Formula & Space group & System & Functional & Result \\
\hline
Na2UAs2 & #164 & - & DFT (r2SCAN) & volume 25.3 Å^3/atom \\
BaGa2SiTe6 & C2 & no spin & r2SCAN+rVV10 & ρ 5.07 g cm⁻³; E_coh per atom 3.46 eV/atom \\